Calculated properties

| crystal | symmetry | functional | magnetic moment [μ_B/atom] |
|---|---|---|---|
| SnGeF6 | R-3, rhombohedral | r2SCAN meta-GGA | 0.00 |